Task: estimate the LC-ωPBE-D3(BJ)/SMD//B3LYP-D4 with no outer waters result for the aqueous equilibrium [Cu(CH2N5)(H2O)] + CH2N5⁻ ⇌ [Cu(CH2N5)2]⁻ + H2O (ligand, in any protonation state: 5-aminotetrazolate) (remark: the same calculation in ωB97M-V/SMD missed its lab check; the method's mean absolute error on like measurements is 8.8 log units).
Answer: log K for binding at 25 °C 9.1

Q: What does LC-ωPBE-D3(BJ)/SMD//B3LYP-D4 with no outer waters give for NH3 binding to [Ru(NH3)2(H2O)4]²⁺ in water (giving [Ru(NH3)3(H2O)3]²⁺ + H2O) (remark: the same calculation in ωB97M-V/SMD missed its lab check; the method's mean absolute error on like measurements is 8.8 log units)?
A: The log K for binding at 25 °C is 9.5.

Task: estimate the LC-ωPBE-D3(BJ)/SMD//B3LYP-D4 with no outer waters result for NH3 binding to [Fe(NH3)4(H2O)2]²⁺ in water (giving [Fe(NH3)5(H2O)]²⁺ + H2O) (remark: the same calculation in ωB97M-V/SMD missed its lab check; the method's mean absolute error on like measurements is 8.8 log units; a species may have a lower form).
Answer: log K for binding at 25 °C 2.7

Task: estimate the r2SCAN-D4/SMD//B3LYP-D4 with no outer waters result for the aqueous equilibrium [Cu(H2O)6]²⁺ + HO2⁻ ⇌ [Cu(HO2)(H2O)4]⁺ + 2 H2O (ligand, in any protonation state: peroxide) (remark: the same calculation in ωB97M-V/SMD missed its lab check; the method's mean absolute error on like measurements is 8.8 log units).
Answer: log K for binding at 25 °C 20.6